{"formula": "MnFe₂NiB₂", "sg": "#42", "case": "Co substituting for Mn, 1 in 6", "xc": "SevenNet-0 (machine-learned potential)", "substitution energy [eV]": -0.20}
{"formula": "Li₂Sn₅", "sg": "#127", "case": "Au substituting for Li, 1 in 8", "xc": "GGA-PBE", "remark": "doubtful: it includes the strain energy of another functional's geometry", "substitution energy [eV]": 0.70}